According to r²SCAN, an O atom (of a hydroxyl; neighbours Ga at 1.88 Å (which has 4 O), In at 2.18 Å (5 O); H at 0.988 Å; 0.99 Å from the defect) at interstitial H (charge +1; as a hydroxyl; nearest metals Ga at 2.3 Å, In at 2.8 Å, In at 2.9 Å, In at 3.2 Å and In at 3.3 Å) in amorphous InGaZnO4 of low density (5.53 g/cm³) (remark: such values missed their lab check; a learned potential made the glass) has a ¹⁷O C_Q of 7.29 MHz and a ηQ of 0.45.